First-principles data

Formula, Symmetry, Case, Method, Result
Sr2AgMg, P4/mmm, using the Sr2AgZn cell parameters, r2SCAN meta-GGA, nearest-neighbor distance averaged over all atoms 3.336 angstrom; average distance from the Mg site to its 8 nearest neighbors 3.456 angstrom
CuAlSTe, Cc, "+3% (001) biaxial strain, out-of-plane dimension fixed", DFT (PBEsol), theoretical direct band gap 1.004 eV
Ga7P4As3, R3m, on the lattice of Al7P4As3, HSE06 hybrid DFT, theoretical direct band gap 1.916 eV
HfIr2, Cmmm, -, DFT (PBEsol), volume 15.7 Å³ per atom